Calculated properties

Calculations on Sc_Fe in L12 FePd₃ (1 out of 8) with DFT-PBEsol yield a density of states within about 0.4 eV of the Fermi level of 0.976 states/eV per atom, a spin polarisation near the Fermi level of -40.48 %, a net spin moment of the cell of 29.4 μB and a largest spin moment on one atom of 3.313 μB.

Calculations on the (001) surface of Nb3WMo2 in Imma (20.3 Å film) with DFT-PBEsol yield a work function of 4.63 eV.